[DFT-r2SCAN] Sc₂HfO₄ (Cmmm): cell volume per atom = 12.4 Å3/atom
[DFT-r2SCAN] Au₂ZnGeS₃Te (Cm): frequency of the lowest Γ-point optical mode (negative values denote imaginary frequencies) = -31.51 cm^-1
[PET-MAD-S 1.6 (machine-learned potential)] MgCdZn₂ (I4/mmm): formation energy per atom = -0.01 eV per atom
[DFT-r2SCAN] CdZn₄O₅ (I4̄m2): bulk elastic modulus = 141 GPa
[MS-B86bl] Sc₄As₃Se (Cmmm): DOS within ~0.2 eV of EF = 0.239 states/eV per atom
[DFT-PBEsol] Ni₆AgSb (P6̄m2), in the Ni₆InSb lattice: DOS within ~0.2 eV of EF = 1.351 states/eV per atom, degree of spin polarisation around EF = -33.30 %, maximum local spin moment = 0.181 μB
[MACE-MPA-0 (machine-learned potential)] Hf2Nb3V3S12 (P1): cell volume per atom = 20.3 Å3/atom
[DFT (LDA)] Mg3ZnO4 (Cmmm), +1% biaxial strain in the (001) plane: cell volume per atom = 9.3 Å3/atom